Simulation summary

[r²SCAN+D3(BJ)] VMoS2Se2 (space group #156), at 4 GPa: lowest q = 0 optical phonon frequency ν_opt (minus sign if imaginary) = 40.13 cm-1
[GGA-PBEsol] Ti4C2SSe (space group P-6m2): bulk elastic modulus = 186 GPa
[TM] PtGe (space group #12), at 2 GPa: DOS near EF (about ±0.2 eV) = 0.417 states/eV per atom
[AM05] AuPt2Mg3 (space group #123), +0.75% biaxial strain in the (110) plane: V/N = 16.1 Å³/atom